First-principles data

Si$_{5}$Ge$_{7}$ [P3, trigonal]; PET-OMAD-S (machine-learned potential); elastic constant C$_{44}$: 39.00 GPa
Zn3S2Te [P3m1]; Stillinger-Weber (force field); lowest zone-center optical phonon frequency (negative if imaginary): 68.44 cm^-1
Nb3Sb [Pm-3n], +2% biaxial strain in the (111) plane, other dimensions held; PET-OMat-S (machine-learned potential); E$_{strain}$: 14.74 meV per atom; avg. in-plane stress (+ = tension): 6.017 GPa
Y2Sc2InN5 [R3m]; PET-OMat-S+D3(BJ) (machine-learned potential); volume per atom: 12.8 Å^3/atom